Calculated properties

When L12 VPt$_{3}$ is calculated with DFT-PBE, the shear modulus μ is 108.7 GPa and the Young's modulus E is 283 GPa.

When SrGeOS$_{2}$ (P2$_{1}$2$_{1}$2$_{1}$) is calculated with DFT-r2SCAN, the D$_{calc}$ is 3.69 g/cm^3 and the cohesive energy (E$_{coh}$) is 4.54 eV per atom. In the lab, SrGeOS2 (orthorhombic) shows a density of 3.51 g/cm³ (calculated from X-ray cell).

When Tl$_{3}$Fe$_{2}$Br$_{2}$Cl$_{7}$ (C2/m) is calculated with r2SCAN+U+rVV10, the calculated smallest direct band-gap energy E$_{g}$,dir is 1.94 eV.

We ran DFT-r2SCAN on VCrH$_{4}$ (I4$_{1}$/amd) and found that its atomic volume is 6.4 Å^3/atom.